Calculated properties

LiH$_2$OCl (Cmcm, #63), +1.5% biaxial strain in the (100) plane, other dimensions held; PET-OMat-S (machine-learned potential); frequency of the lowest Γ-point optical mode (negative values denote imaginary frequencies) -31.48 cm^-1
GaN (gallium mononitride); PBE; frequency of the lowest Γ-point optical mode (negative values denote imaginary frequencies) 137.6 cm^-1